First-principles data

trigonal GaB2N2P (space group P3m1) | r²SCAN | calculated lowest direct band-gap energy E_dir 1.464 eV